First-principles data

Formula & Space group & System & Functional & Remark & Result \\
\hline
HfZr2TiO8 & C222 & +1.5% biaxial strain in the (010) plane & GW (G0W0@r2SCAN) & - & calculated direct gap Eg,dir 4.731 eV \\
monoclinic AlCo₃WMo₂Ge₂ & Pm & - & SevenNet-0 (machine-learned potential) & doubtful: it relaxed to a cell whose proportions differ from the given one's by over 8% & volume 14 A^3/atom \\
triclinic C₁₈H₄Cl₄As₄S₄ & P1̄ & at a pressure of 1 GPa & LDA & - & volume 14 A^3/atom \\
orthorhombic Rh₅Hf & Cmmm & -1% equibiaxial strain in (001) & HSE12s & - & calculated band gap Eg 0.0 eV \\